Computed values

| formula | symmetry | case | method | remark | result |
|---|---|---|---|---|---|
| WSSe | - | sheet | DFT-LDA | doubtful | E$_{vac}$ − E$_{CBM}$ 4.19 eV |
| Cu2ClI | R-3m | - | MACE-MPA-0 (machine-learned potential) | - | E$_{form}$ -0.14 eV/atom |
| monoclinic Hf$_{3}$Si$_{3}$N$_{8}$ | Pm | - | DFT (PBE) | - | conduction-band effective mass 0.53 mₑ |
| InGaN2 | P4/mmm | at 20 GPa | DFT (PBE) | doubtful | density of states N(E) averaged over approximately E$_{F}$ ± 0.2 eV 0.065 states/eV per atom |
| SnTe | - | sheet, -1.5% uniaxial strain in its plane, at right angles to a shortest lattice vector | DFT (PBEsol) | doubtful: the k-points may have missed a band edge, or a crossing of bands | calculated energy band gap 0.44 eV |
| tetragonal MnPdCo$_{2}$ intermetallic | P4mm | -0.75% [001] uniaxial strain | DFT (PBE) | - | cell parameter a 2.799 Å; c-axis length 13.00 Å; calculated density 9.107 g/cm3; average nearest-neighbor distance 2.516 Å; shortest Co–neighbor distance in the first coordination shell 2.410 Å; maximum first-shell Co–neighbour separation r$_{max}$ 2.902 Å |
| hexagonal AgAu$_{4}$Al intermetallic | P$\bar{6}$m2 | lattice fixed to that of AgAu$_{4}$In | DFT (PBEsol) | - | density of states N(E) averaged over approximately E$_{F}$ ± 0.2 eV 0.297 states/eV per atom |
| In2SeS | P63mc | - | hybrid DFT (HSE06) | - | calculated energy band gap 1.40 eV |